Simulation summary

With MACE-MPA-0 (machine-learned potential), we obtain for Co2Ni2GeSi3 (space group Pm) (-1% uniaxial strain along [001]) an energy difference ΔE with respect to the unstrained lattice of 0.520 meV per atom and a σ (uniaxial, tension positive) of -1.348 GPa.
Calculations on In8As5Sb3 (space group Pm) (+1.5% biaxial strain in the (100) plane) with PET-OMat-S (machine-learned potential) yield an energy difference ΔE with respect to the unstrained lattice of 3.743 meV per atom and a mean biaxial stress (tension positive) of 1.241 GPa.
Calculations on Al$_{2}$AsSb (space group P3m1) (+2% uniaxial strain along [1-100]) with PET-OMAD-S+D3(BJ) (machine-learned potential) yield an energy difference ΔE with respect to the unstrained lattice of 2.534 meV per atom and a σ (uniaxial, tension positive) of 1.617 GPa.
With MACE-MPA-0 (machine-learned potential), we obtain for tungsten(VI) oxide (WO$_{3}$) (space group Cmcm) (+3.6% uniaxial strain along [001]) an energy difference ΔE with respect to the unstrained lattice of 25.02 meV per atom and a σ (uniaxial, tension positive) of 15.33 GPa.
Calculations on HfZrO4 (space group P-4m2) (+1.5% biaxial strain in the (001) plane, other dimensions held) with PBEsol yield an energy difference ΔE with respect to the unstrained lattice of 8.762 meV per atom and a mean biaxial stress (tension positive) of 8.648 GPa.
Calculations on AlInPSb (space group R3m) (-2% biaxial strain in the (0001) plane) with LDA yield an energy difference ΔE with respect to the unstrained lattice of 9.245 meV per atom and a mean biaxial stress (tension positive) of -2.866 GPa.
Calculations on IGZO (InGaZnO$_{4}$) (space group R3m) (-0.5% uniaxial strain along [11-20]) with PBE yield an energy difference ΔE with respect to the unstrained lattice of 0.169 meV per atom and a σ (uniaxial, tension positive) of -0.747 GPa.
Calculations on Sr2HfTiO6 (space group I4/m) (-1% biaxial strain in the (001) plane) with PBEsol yield an energy difference ΔE with respect to the unstrained lattice of 2.742 meV per atom and a mean biaxial stress (tension positive) of -3.246 GPa.
With MACE-MPA-0 (machine-learned potential), we obtain for L12 NiFe$_{3}$ (space group Pm$\bar{3}$m) (-1% uniaxial strain along [001]) an energy difference ΔE with respect to the unstrained lattice of 0.167 meV per atom and a σ (uniaxial, tension positive) of -0.434 GPa.
With PET-OMAD-S+D3(BJ) (machine-learned potential), we obtain for wurtzite GaN (space group P63mc) (+1.6% biaxial strain in the (10-10) plane) an energy difference ΔE with respect to the unstrained lattice of 6.587 meV per atom and a mean biaxial stress (tension positive) of 5.756 GPa.
With PBEsol, we obtain for Ni$_{8}$GeSi$_{7}$ (space group Pm) (+3% uniaxial strain along [100]) (remark: doubtful) an energy difference ΔE with respect to the unstrained lattice of 4.849 meV per atom.
Calculations on ZnHgSe$_{2}$ (space group P3m1) (-1.6% biaxial strain in the (10-10) plane) with r2SCAN yield an energy difference ΔE with respect to the unstrained lattice of 3.767 meV per atom and a mean biaxial stress (tension positive) of -1.408 GPa.
Calculations on NiAs-type titanium monoantimonide (+2% uniaxial strain along [0001]) with PET-OMat-S (machine-learned potential) yield an energy difference ΔE with respect to the unstrained lattice of 1.867 meV per atom and a σ (uniaxial, tension positive) of 1.357 GPa.
Calculations on zinc sulphide (ZnS) (space group P3m1) (-3% biaxial strain in the (0001) plane) with PBEsol yield an energy difference ΔE with respect to the unstrained lattice of 18.59 meV per atom and a mean biaxial stress (tension positive) of -5.132 GPa.
Calculations on Zn$_{5}$STe$_{4}$ (space group R3m) (+2.4% biaxial strain in the (0001) plane) with Stillinger-Weber (force field) yield an energy difference ΔE with respect to the unstrained lattice of 10.66 meV per atom and a mean biaxial stress (tension positive) of 2.507 GPa.
With rigid-ion Morse (force field), we obtain for SnSi$_{3}$O$_{8}$ (space group Cmmm) (+2% biaxial strain in the (001) plane, other dimensions held) an energy difference ΔE with respect to the unstrained lattice of 12.72 meV per atom and a mean biaxial stress (tension positive) of 10.34 GPa.